PBE0@PBE predicts that ZnGaAlO4 (space group Imma, orthorhombic) ((100) biaxial strain, ε = +3%) has a computed minimum direct band gap of 5.272 eV.

GW (G₀W₀@PBE) gives cubic BaCl2 (space group Fm-3m, cubic) (-0.75% [001] uniaxial strain) a computed minimum direct band gap of 7.793 eV.